Computed values

DFT-LDA run on BiScAl2O6 (I-42m) finished: CBM effective mass = 0.29 m_0
GGA-PBE run on otavite (CdCO₃) (No. 167), +1.5% biaxial strain in the (10-10) plane, other dimensions held finished: CBM effective mass = 0.55 m_0